Relaxed structures from a DFT study of these cases:
- the reaction Al* + F* + HCOOH(g) → Al(HCOO)* + HF(g) at a top Al atom (originally bonded to 3 N and 3 F) on AlN(0001), with three F for every four top Al atoms
- a top Al atom (originally bonded to 3 N and 3 F) carrying 1 HCOO (the surface has 1 F fewer) on AlN(0001), with three F for every four top Al atoms

They can include metastable forms and reference structures, such as a clean host or a free molecule. Learned potentials proposed many of the starting structures, and made any amorphous part.

A slab (Al64CF11H13N64O2), relaxed in r2SCAN+rVV10 with the first 76 atoms held:
155
Lattice="12.415 0 0 -6.2075 10.7517 0 0 0 30" pbc="T T F"
H 1.543 0.901 6
H 4.665 0.901 6
H 7.751 0.901 6
H 10.872 0.901 6
H 0 3.574 6
H 6.208 3.574 6
H -1.561 6.277 6
H 1.561 6.277 6
H 4.647 6.277 6
H 7.768 6.277 6
H -3.103 8.949 6
H 3.104 8.949 6
N 1.554 0.895 7.023
N 4.654 0.895 7.023
N 7.761 0.895 7.023
N 10.862 0.895 7.023
N 0 3.586 7.022
N 3.104 3.584 7.022
N 6.208 3.586 7.022
N 9.311 3.584 7.022
N -1.55 6.271 7.023
N 1.55 6.271 7.023
N 4.658 6.271 7.023
N 7.758 6.271 7.023
N -3.104 8.962 7.022
N 0 8.96 7.022
N 3.104 8.962 7.022
N 6.208 8.96 7.022
Al 0 1.792 7.617
Al 6.208 1.792 7.617
Al 3.104 1.865 7.586
Al 9.311 1.865 7.586
Al -1.615 4.443 7.586
Al 1.616 4.443 7.586
Al 4.592 4.443 7.586
Al 7.823 4.443 7.586
Al -3.104 7.168 7.617
Al 0 7.241 7.586
Al 3.104 7.168 7.617
Al 6.208 7.241 7.586
Al -4.719 9.819 7.586
Al -1.488 9.819 7.586
Al 1.488 9.819 7.586
Al 4.719 9.819 7.586
N 0 1.792 9.481
N 3.104 1.792 9.481
N 6.207 1.792 9.481
N 9.311 1.792 9.481
N -1.552 4.48 9.481
N 1.552 4.48 9.481
N 4.656 4.48 9.481
N 7.759 4.48 9.481
N -3.104 7.168 9.481
N 0 7.168 9.481
N 3.104 7.168 9.481
N 6.207 7.168 9.481
N -4.656 9.856 9.481
N -1.552 9.856 9.481
N 1.552 9.856 9.481
N 4.656 9.856 9.481
Al 1.552 0.896 10.069
Al 4.656 0.896 10.069
Al 7.759 0.896 10.069
Al 10.863 0.896 10.069
Al 0 3.584 10.069
Al 3.104 3.584 10.069
Al 6.207 3.584 10.069
Al 9.311 3.584 10.069
Al -1.552 6.272 10.069
Al 1.552 6.272 10.069
Al 4.656 6.272 10.069
Al 7.759 6.272 10.069
Al -3.104 8.96 10.069
Al 0 8.96 10.069
Al 3.104 8.96 10.069
Al 6.208 8.96 10.069
N 1.53 0.903 11.926
N 4.673 0.894 11.914
N 7.784 0.883 11.918
N 10.879 0.884 11.943
N 9.307 3.618 11.924
N 6.193 8.939 11.938
N -0.01 3.557 11.969
N 3.103 3.596 11.97
N 6.211 3.587 11.98
N 4.652 6.237 11.981
N -1.564 6.324 11.95
N 1.534 6.253 11.962
N 7.771 6.28 11.982
N 3.094 8.939 11.955
N -3.101 8.978 11.956
N 0.017 8.977 11.969
Al 3.106 1.775 12.487
Al 6.238 1.767 12.521
Al 9.322 1.816 12.478
Al -1.555 4.523 12.508
Al -4.68 9.866 12.52
Al -0.003 1.759 12.622
Al 1.531 4.46 12.602
Al 7.768 4.484 12.612
Al 3.091 7.144 12.568
Al -3.113 7.209 12.623
Al 0.002 7.19 12.592
Al 6.2 7.156 12.585
Al 4.646 9.839 12.552
Al -1.537 9.873 12.567
Al 1.569 9.871 12.61
Al 4.656 4.445 12.657
N 3.13 1.733 14.301
N 6.29 1.688 14.345
N 9.353 1.878 14.296
N -1.552 4.596 14.348
N 3.078 7.117 14.432
N 4.632 9.829 14.427
N -4.729 9.89 14.359
N 1.476 4.412 14.52
N 7.798 4.47 14.535
N 0.011 7.219 14.484
N 6.183 7.154 14.474
N -1.527 9.912 14.46
N 1.607 9.897 14.53
N -0.023 1.705 14.573
N -3.129 7.296 14.558
N 4.655 4.386 14.667
Al 10.726 0.854 15.03
Al 4.688 0.984 14.991
Al -0.163 3.53 15.039
Al 9.434 3.584 15.005
Al 6.198 8.979 15.014
Al -3.148 9.171 15.008
Al 1.672 0.897 15.132
Al 7.914 0.996 15.106
Al 2.994 3.4 15.103
Al 6.314 3.375 15.134
Al 1.521 6.239 15.074
Al -1.556 6.345 15.076
Al 4.635 6.257 15.072
Al 7.746 6.291 15.127
Al 3.124 8.914 15.066
Al 0.02 9.02 15.091
F 9.496 0.5 16.333
F 7.565 2.469 16.324
F -1.623 3.084 16.285
F -3.388 10.563 16.301
F 4.781 2.096 16.379
F 1.957 2.481 16.36
F -1.563 6.085 16.721
F 1.644 6.132 16.742
F -0.058 9.211 16.749
F 6.265 9.204 16.678
F 7.613 6.177 16.784
O 3.35 8.536 16.838
O 4.481 6.591 16.855
C 3.851 7.534 17.415
H 3.748 7.483 18.5

A slab (Al64CF11H13N64O2), relaxed in r2SCAN+rVV10 with the first 76 atoms held:
155
Lattice="12.415 0 0 -6.2075 10.7517 0 0 0 30" pbc="T T F"
H 1.543 0.901 6
H 4.665 0.901 6
H 7.751 0.901 6
H 10.872 0.901 6
H 0 3.574 6
H 6.208 3.574 6
H -1.561 6.277 6
H 1.561 6.277 6
H 4.647 6.277 6
H 7.768 6.277 6
H -3.103 8.949 6
H 3.104 8.949 6
N 1.554 0.895 7.023
N 4.654 0.895 7.023
N 7.761 0.895 7.023
N 10.862 0.895 7.023
N 0 3.586 7.022
N 3.104 3.584 7.022
N 6.208 3.586 7.022
N 9.311 3.584 7.022
N -1.55 6.271 7.023
N 1.55 6.271 7.023
N 4.658 6.271 7.023
N 7.758 6.271 7.023
N -3.104 8.962 7.022
N 0 8.96 7.022
N 3.104 8.962 7.022
N 6.208 8.96 7.022
Al 0 1.792 7.617
Al 6.208 1.792 7.617
Al 3.104 1.865 7.586
Al 9.311 1.865 7.586
Al -1.615 4.443 7.586
Al 1.616 4.443 7.586
Al 4.592 4.443 7.586
Al 7.823 4.443 7.586
Al -3.104 7.168 7.617
Al 0 7.241 7.586
Al 3.104 7.168 7.617
Al 6.208 7.241 7.586
Al -4.719 9.819 7.586
Al -1.488 9.819 7.586
Al 1.488 9.819 7.586
Al 4.719 9.819 7.586
N 0 1.792 9.481
N 3.104 1.792 9.481
N 6.207 1.792 9.481
N 9.311 1.792 9.481
N -1.552 4.48 9.481
N 1.552 4.48 9.481
N 4.656 4.48 9.481
N 7.759 4.48 9.481
N -3.104 7.168 9.481
N 0 7.168 9.481
N 3.104 7.168 9.481
N 6.207 7.168 9.481
N -4.656 9.856 9.481
N -1.552 9.856 9.481
N 1.552 9.856 9.481
N 4.656 9.856 9.481
Al 1.552 0.896 10.069
Al 4.656 0.896 10.069
Al 7.759 0.896 10.069
Al 10.863 0.896 10.069
Al 0 3.584 10.069
Al 3.104 3.584 10.069
Al 6.207 3.584 10.069
Al 9.311 3.584 10.069
Al -1.552 6.272 10.069
Al 1.552 6.272 10.069
Al 4.656 6.272 10.069
Al 7.759 6.272 10.069
Al -3.104 8.96 10.069
Al 0 8.96 10.069
Al 3.104 8.96 10.069
Al 6.208 8.96 10.069
N 1.548 0.88 11.938
N 4.665 0.89 11.95
N 3.1 3.616 11.921
N 6.175 3.565 11.938
N 9.333 3.567 11.925
N 4.658 6.295 11.947
N 7.752 6.263 11.929
N 7.745 0.921 11.997
N 10.873 0.902 11.977
N 0.022 3.556 11.95
N -1.554 6.272 11.964
N 1.543 6.28 11.95
N -3.1 8.942 11.954
N 6.211 8.947 11.964
N 0.008 8.971 11.97
N 3.097 8.977 11.956
Al 3.101 1.816 12.471
Al -1.528 4.453 12.512
Al 4.643 4.508 12.547
Al 7.755 4.451 12.461
Al 0.025 1.772 12.617
Al 6.178 1.801 12.64
Al 9.319 1.797 12.614
Al 1.554 4.486 12.572
Al -3.136 7.153 12.567
Al 0.004 7.184 12.571
Al 3.098 7.18 12.559
Al 6.221 7.156 12.606
Al -4.65 9.84 12.573
Al -1.558 9.85 12.586
Al 1.556 9.877 12.616
Al 4.663 9.854 12.588
N 3.092 1.878 14.287
N 7.756 4.37 14.268
N -1.495 4.451 14.385
N 4.628 4.553 14.422
N 3.081 7.182 14.414
N 0.089 1.747 14.535
N 9.339 1.846 14.526
N 1.556 4.492 14.453
N -3.159 7.091 14.454
N 6.262 7.122 14.512
N -0.036 7.177 14.483
N -4.628 9.83 14.454
N 4.673 9.847 14.466
N -1.575 9.851 14.472
N 1.567 9.898 14.524
N 6.1 1.834 14.604
Al -1.586 6.232 14.841
Al 1.712 0.855 15.004
Al 4.472 0.886 15.042
Al 3.118 3.607 15.001
Al 6.182 3.713 15.01
Al 9.323 3.685 14.976
Al 10.898 0.885 15.135
Al 0.039 3.568 15.085
Al 7.756 6.04 15.13
Al 1.545 6.276 15.069
Al 4.644 6.324 15.075
Al -3.113 8.899 15.125
Al 6.24 8.944 15.088
Al -0.011 8.992 15.121
Al 3.124 8.955 15.056
Al 7.747 0.958 15.163
F 3.079 0.505 16.285
F 6.519 4.954 16.316
F 9.136 5.031 16.252
F 3.411 3.341 16.627
F -0.169 3.688 16.726
F 1.562 6.304 16.73
F -3.087 8.509 16.741
F 6.289 8.954 16.75
F 10.87 0.852 16.787
F 7.712 1.215 16.804
O 4.417 6.691 16.838
O 3.304 8.647 16.827
F -0.038 9.055 16.773
C 3.801 7.641 17.405
H 3.702 7.591 18.489

A slab (Al64CF11H13N64O2), relaxed in r2SCAN+rVV10 with the first 76 atoms held:
155
Lattice="12.415 0 0 -6.2075 10.7517 0 0 0 30" pbc="T T F"
H 1.543 0.901 6
H 4.665 0.901 6
H 7.751 0.901 6
H 10.872 0.901 6
H 0 3.574 6
H 6.208 3.574 6
H -1.561 6.277 6
H 1.561 6.277 6
H 4.647 6.277 6
H 7.768 6.277 6
H -3.103 8.949 6
H 3.104 8.949 6
N 1.554 0.895 7.023
N 4.654 0.895 7.023
N 7.761 0.895 7.023
N 10.862 0.895 7.023
N 0 3.586 7.022
N 3.104 3.584 7.022
N 6.208 3.586 7.022
N 9.311 3.584 7.022
N -1.55 6.271 7.023
N 1.55 6.271 7.023
N 4.658 6.271 7.023
N 7.758 6.271 7.023
N -3.104 8.962 7.022
N 0 8.96 7.022
N 3.104 8.962 7.022
N 6.208 8.96 7.022
Al 0 1.792 7.617
Al 6.208 1.792 7.617
Al 3.104 1.865 7.586
Al 9.311 1.865 7.586
Al -1.615 4.443 7.586
Al 1.616 4.443 7.586
Al 4.592 4.443 7.586
Al 7.823 4.443 7.586
Al -3.104 7.168 7.617
Al 0 7.241 7.586
Al 3.104 7.168 7.617
Al 6.208 7.241 7.586
Al -4.719 9.819 7.586
Al -1.488 9.819 7.586
Al 1.488 9.819 7.586
Al 4.719 9.819 7.586
N 0 1.792 9.481
N 3.104 1.792 9.481
N 6.207 1.792 9.481
N 9.311 1.792 9.481
N -1.552 4.48 9.481
N 1.552 4.48 9.481
N 4.656 4.48 9.481
N 7.759 4.48 9.481
N -3.104 7.168 9.481
N 0 7.168 9.481
N 3.104 7.168 9.481
N 6.207 7.168 9.481
N -4.656 9.856 9.481
N -1.552 9.856 9.481
N 1.552 9.856 9.481
N 4.656 9.856 9.481
Al 1.552 0.896 10.069
Al 4.656 0.896 10.069
Al 7.759 0.896 10.069
Al 10.863 0.896 10.069
Al 0 3.584 10.069
Al 3.104 3.584 10.069
Al 6.207 3.584 10.069
Al 9.311 3.584 10.069
Al -1.552 6.272 10.069
Al 1.552 6.272 10.069
Al 4.656 6.272 10.069
Al 7.759 6.272 10.069
Al -3.104 8.96 10.069
Al 0 8.96 10.069
Al 3.104 8.96 10.069
Al 6.208 8.96 10.069
N 10.857 0.916 11.919
N 9.303 3.631 11.945
N -1.541 6.274 11.941
N 4.638 6.251 11.942
N 7.743 6.286 11.949
N 3.119 8.946 11.939
N 6.21 8.948 11.92
N 1.534 0.894 11.965
N 4.655 0.912 11.992
N 7.753 0.885 11.957
N -0.003 3.583 11.954
N 3.094 3.559 11.964
N 6.23 3.564 11.976
N 1.55 6.271 11.952
N -3.085 8.961 11.955
N 0.018 8.966 11.961
Al 9.304 1.831 12.496
Al -3.098 7.147 12.515
Al -4.675 9.839 12.53
Al 4.677 9.867 12.513
Al -0.026 1.799 12.575
Al 3.075 1.778 12.631
Al 6.225 1.779 12.637
Al -1.544 4.488 12.586
Al 1.549 4.479 12.577
Al 4.657 4.453 12.557
Al 7.755 4.513 12.612
Al 0.004 7.171 12.583
Al 3.101 7.16 12.575
Al 6.169 7.172 12.567
Al 1.588 9.838 12.583
Al -1.522 9.866 12.566
N 9.299 1.897 14.33
N 4.729 9.913 14.337
N 4.662 4.411 14.417
N -3.09 7.156 14.381
N 6.099 7.167 14.431
N -4.646 9.784 14.396
N -0.084 1.787 14.462
N -1.532 4.503 14.473
N 1.548 4.482 14.455
N 7.755 4.596 14.534
N -0.005 7.181 14.462
N 3.098 7.161 14.456
N -1.53 9.842 14.472
N 1.655 9.807 14.482
N 3.004 1.746 14.575
N 6.273 1.731 14.576
Al -3.095 8.93 14.78
Al 7.935 0.845 15.021
Al 10.739 0.884 14.974
Al 4.609 6.21 15.034
Al 7.713 6.46 15.034
Al 1.37 0.773 15.052
Al 0.001 3.58 15.089
Al 3.084 3.587 15.063
Al 6.236 3.586 15.109
Al 9.315 3.64 15.069
Al -1.549 6.286 15.076
Al 1.538 6.282 15.076
Al 3.307 8.943 15.052
Al 0.06 8.957 15.099
Al 4.638 0.871 15.162
Al 6.171 8.961 15.252
F 9.412 0.343 16.252
F 7.565 7.78 16.331
F 4.607 8.546 16.353
F -5.845 10.644 16.354
F 0.189 3.348 16.727
F 9.3 3.328 16.702
F 1.588 6.345 16.737
F -1.828 6.415 16.709
F 0.14 9.176 16.742
F 4.437 0.79 16.807
F 6.191 3.632 16.774
O 3.28 3.922 16.831
O 4.442 5.85 16.813
C 3.916 4.856 17.392
H 4.012 4.808 18.477

A slab (Al64CF11H13N64O2), relaxed in r2SCAN+rVV10 with the first 76 atoms held:
155
Lattice="12.415 0 0 -6.2075 10.7517 0 0 0 30" pbc="T T F"
H 1.543 0.901 6
H 4.665 0.901 6
H 7.751 0.901 6
H 10.872 0.901 6
H 0 3.574 6
H 6.208 3.574 6
H -1.561 6.277 6
H 1.561 6.277 6
H 4.647 6.277 6
H 7.768 6.277 6
H -3.103 8.949 6
H 3.104 8.949 6
N 1.554 0.895 7.023
N 4.654 0.895 7.023
N 7.761 0.895 7.023
N 10.862 0.895 7.023
N 0 3.586 7.022
N 3.104 3.584 7.022
N 6.208 3.586 7.022
N 9.311 3.584 7.022
N -1.55 6.271 7.023
N 1.55 6.271 7.023
N 4.658 6.271 7.023
N 7.758 6.271 7.023
N -3.104 8.962 7.022
N 0 8.96 7.022
N 3.104 8.962 7.022
N 6.208 8.96 7.022
Al 0 1.792 7.617
Al 6.208 1.792 7.617
Al 3.104 1.865 7.586
Al 9.311 1.865 7.586
Al -1.615 4.443 7.586
Al 1.616 4.443 7.586
Al 4.592 4.443 7.586
Al 7.823 4.443 7.586
Al -3.104 7.168 7.617
Al 0 7.241 7.586
Al 3.104 7.168 7.617
Al 6.208 7.241 7.586
Al -4.719 9.819 7.586
Al -1.488 9.819 7.586
Al 1.488 9.819 7.586
Al 4.719 9.819 7.586
N 0 1.792 9.481
N 3.104 1.792 9.481
N 6.207 1.792 9.481
N 9.311 1.792 9.481
N -1.552 4.48 9.481
N 1.552 4.48 9.481
N 4.656 4.48 9.481
N 7.759 4.48 9.481
N -3.104 7.168 9.481
N 0 7.168 9.481
N 3.104 7.168 9.481
N 6.207 7.168 9.481
N -4.656 9.856 9.481
N -1.552 9.856 9.481
N 1.552 9.856 9.481
N 4.656 9.856 9.481
Al 1.552 0.896 10.069
Al 4.656 0.896 10.069
Al 7.759 0.896 10.069
Al 10.863 0.896 10.069
Al 0 3.584 10.069
Al 3.104 3.584 10.069
Al 6.207 3.584 10.069
Al 9.311 3.584 10.069
Al -1.552 6.272 10.069
Al 1.552 6.272 10.069
Al 4.656 6.272 10.069
Al 7.759 6.272 10.069
Al -3.104 8.96 10.069
Al 0 8.96 10.069
Al 3.104 8.96 10.069
Al 6.208 8.96 10.069
N 1.549 0.88 11.938
N 4.665 0.89 11.95
N 0.023 3.556 11.95
N 3.1 3.616 11.921
N 6.175 3.566 11.939
N 9.333 3.567 11.925
N 4.658 6.295 11.947
N 7.752 6.263 11.929
N 7.745 0.921 11.997
N 10.873 0.902 11.977
N -1.554 6.272 11.963
N 1.542 6.28 11.95
N -3.1 8.941 11.954
N 6.212 8.948 11.964
N 0.008 8.971 11.97
N 3.097 8.977 11.956
Al 3.102 1.816 12.472
Al -1.528 4.454 12.511
Al 4.643 4.508 12.547
Al 7.756 4.451 12.461
Al 0.025 1.772 12.617
Al 6.178 1.802 12.64
Al 9.32 1.797 12.614
Al 1.554 4.486 12.572
Al -3.135 7.152 12.568
Al 0.003 7.184 12.572
Al 3.098 7.18 12.559
Al 6.221 7.157 12.605
Al -4.65 9.84 12.573
Al -1.558 9.85 12.586
Al 1.556 9.877 12.616
Al 4.663 9.854 12.588
N 3.092 1.879 14.288
N 7.758 4.37 14.269
N -1.494 4.45 14.382
N 4.629 4.553 14.424
N 3.079 7.182 14.414
N 0.089 1.747 14.535
N 9.339 1.845 14.526
N 1.556 4.492 14.453
N -3.161 7.091 14.454
N 6.261 7.123 14.511
N -0.039 7.176 14.485
N -4.628 9.83 14.455
N 4.672 9.847 14.466
N -1.575 9.851 14.472
N 1.566 9.897 14.524
N 6.1 1.834 14.604
Al -1.589 6.229 14.848
Al 1.713 0.856 15.004
Al 4.472 0.885 15.042
Al 3.118 3.608 15.002
Al 6.184 3.713 15.011
Al 9.325 3.684 14.974
Al 10.898 0.885 15.135
Al 0.04 3.568 15.084
Al 7.754 6.042 15.127
Al 1.544 6.276 15.069
Al 4.642 6.325 15.075
Al -3.112 8.899 15.124
Al 6.24 8.944 15.088
Al -0.011 8.991 15.121
Al 3.124 8.955 15.056
Al 7.747 0.958 15.163
F 3.08 0.505 16.285
F 6.524 4.958 16.315
F 9.147 5.033 16.251
F 3.404 3.344 16.629
F -0.17 3.693 16.725
F 1.563 6.303 16.73
F -3.083 8.509 16.741
F 6.29 8.954 16.749
F 10.87 0.854 16.787
F 7.713 1.215 16.804
O 4.417 6.691 16.838
O 3.305 8.647 16.827
F -0.038 9.055 16.774
C 3.8 7.64 17.404
H 3.7 7.59 18.489
